r2SCAN+rVV10 run on orthorhombic thallium bismuth palladium oxide TlBiPd₂O₆ (Cccm) finished: modulus of rigidity = 47.3 GPa, elastic modulus = 130 GPa
r2SCAN run on hexagonal CaKO₉P₃ (P6̄c2) finished: net magnetization = 0.00 Bohr magnetons per atom